Calculated properties

According to AM05, the (10-10) face of In6As3SbP2 [P31m, No. 157] (6.4-Å-thick slab) (remark: doubtful: it includes the strain energy of another functional's geometry) has a surface energy per unit area of 0.51 J/m².
At the DFT (LDA) level, the (11-20) face of NaBiF4 (sodium bismuth fluoride) [R-3m, No. 166] (4.0-Å-thick slab) shows a surface energy per unit area of 0.34 J/m².
According to WC, TiVGe2Si2 [F222, No. 22] has a DOS within ~0.4 eV of E_F of 0.384 states/eV per atom.
At the r2SCAN+rVV10 level, Ta2O5 [Pmmn] shows a computed electronic band gap of 2.74 eV. When Ta2O5 (phase not stated) is measured, the band gap is 4.0 eV (n-type).